DFT results

DFT-PBE run on Zr2Fe3Ge (space group P63/mmc), -3.6% biaxial strain in the (0001) plane finished: net magnetization = 0.7 μB per atom
DFT-r2SCAN run on W2CSi (space group R-3m), under an applied pressure of 1.5 GPa finished: volume per atom = 13 Å³ per atom
r²SCAN+D3(BJ) run on ZrTiS4 (space group P-3m1) finished: calculated energy gap = 0.5 eV
rev-vdW-DF2 run on Sn5Se6Te4 (space group P3m1) finished: volume per atom = 28 Å³ per atom